Calculated properties

The (010) surface of Sr4Ca3Zn2 in C2/m (4.2 Å film) was studied in HSEsol (remark: doubtful: it includes the strain energy of another functional's geometry), where its surface energy equals 0.47 J/m². A (100)-oriented surface of monoclinic ZnNi8Co2 in #12 (12.2 Å film) was studied in DFT-PBEsol, where its mean distance to the nearest neighbour equals 2.389 Å, its distance between the film's outermost nuclei equals 11.26 Å and its shortest distance between two atoms equals 2.305 Å. Within DFT-r2SCAN, a (100)-oriented surface of monoclinic Au2Pd6Zr in #12 (16.8 Å film) is found to have a work function of 4.78 eV. The point defect Al_Si in tetragonal AgPt5Si in #123 (1 in 4) was studied in rMS-RPBEl, where its density of states within about 0.4 eV of the Fermi level equals 0.737 states/eV per atom. Within HISS, a (100)-oriented surface of tetragonal IrMnCaGe2 in #119 (6.0 Å film) (remark: doubtful: it includes the strain energy of another functional's geometry) is found to have a surface energy of 1.26 J/m². The (10-10) surface of Ca3ZnAl3Sn2 in P-62m (6.3 Å film) was studied in DFT-r2SCAN, where its calculated band gap equals 0.00 eV. Within r²SCAN+D3(BJ), a (100)-oriented surface of orthorhombic AuCs3Ge4 in #59 (10.7 Å film) is found to have a calculated smallest direct gap of 0.481 eV. Within HISS, rhombohedral ordered Mg0.5Cd0.5S in #160 is found to have a calculated band gap of 3.26 eV. Within DFT-HSE06, the point defect Ga_In in cubic In2Sr6NF in #225 (1 in 8) is found to have a density of states within about 0.4 eV of the Fermi level of 0.516 states/eV per atom. The point defect Cs_K in monoclinic Ru2NaKO6 in #15 (1 in 4) was studied in DFT-r2SCAN (remark: not the ground state; doubtful: two programs disagree under PBEsol), where its net spin moment of the cell equals 8 μB. Within DFT-HSE06, the (101) surface of Pt2Ni3 in I4/mmm (7.9 Å film) is found to have a calculated band gap of 0.00 eV. Within optB88-vdW, the point defect Cl_Se (site 2 of 4) in trigonal SnHfS2Se2 in #156 (1 in 16) (remark: doubtful: it includes the strain energy of another functional's geometry) is found to have a substitution energy of -1.00 eV. The point defect Mg_Ag (site 3 of 4) in trigonal InCu3Ag2 in #156 (1 in 16) was studied in DFT-PBEsol, where its substitution energy equals -0.63 eV. Within DFT-r2SCAN, trigonal Zn6CuHf2 in #164 is found to have a lattice constant a of 5.350 Å, a lattice constant c of 5.581 Å, a density of 9.755 g/cm³, a mean distance to the nearest neighbour of 2.538 Å and a shortest distance between two atoms of 2.435 Å. tetragonal ordered Hf0.5Zr1.5Au in #99 was studied in SevenNet-l3i5 (machine-learned potential), where its shear modulus (Hill average) equals 30.74 GPa, its Young's modulus (Hill average) equals 85.23 GPa, its elastic constant C11 equals 160.1 GPa, its elastic constant C12 equals 99.80 GPa, its elastic constant C13 equals 114.2 GPa and its elastic constant C33 equals 151.1 GPa. Within DFT-PBEsol, orthorhombic RuCo2Ti3Si3 in #38 (remark: doubtful: the average over energy may be far from the value at the Fermi level itself, and can even change the other way) is found to have a density of states within about 0.4 eV of the Fermi level of 0.660 states/eV per atom. orthorhombic Cu2Ru6Ti7Ta in #47 (middle pair) was studied in DFT-HSE06, where its density of states within about 0.4 eV of the Fermi level equals 0.359 states/eV per atom. A neutral La-on-Ba antisite in BaLaO in P4/nmm (24-atom cell) was studied in HSEsol, where its density of states within about 0.4 eV of the Fermi level equals 0.918 states/eV per atom. Within DFT-PBEsol, the point defect Mn_Fe in orthorhombic CoFeB2 in #38 (1 in 6) is found to have a lattice constant a of 2.985 Å, a lattice constant b of 2.833 Å, a lattice constant c of 7.260 Å, a mean distance from the doped site to its 7 nearest neighbours of 2.119 Å and a change in volume per atom of 0.458 %. Within r²SCAN+rVV10, a neutral Ti-on-Co antisite (4-fold site) in Co2TiO4 in Imma (28-atom cell) (remark: not the ground state) is found to have a net spin moment of the cell of 19 μB and a largest spin moment on one atom of 2.541 μB. Within r²SCAN+D3(BJ), VB2F8 in C2/m is found to have a largest spin moment on one atom of 2.453 μB. A (110)-oriented surface of tetragonal silver metaborate in #122 (14.8 Å film) was studied in DFT (LDA) (remark: doubtful: it includes the strain energy of another functional's geometry), where its surface energy equals 0.78 J/m². InScTl2Se4 in P2/m was studied in DFT-r2SCAN, where its lattice constant a equals 6.982 Å, its lattice constant b equals 3.994 Å, its lattice constant c equals 8.067 Å, its density equals 6.830 g/cm³, its mean distance to the nearest neighbour equals 2.887 Å and its mean distance from In to its 6 nearest neighbours equals 2.782 Å. A (110)-oriented surface of tetragonal Cu4AgCo in #99 (7.3 Å film) was studied in DFT-HSE06, where its density of states within about 0.2 eV of the Fermi level equals 0.290 states/eV per atom and its largest spin moment on one atom equals 2.199 μB.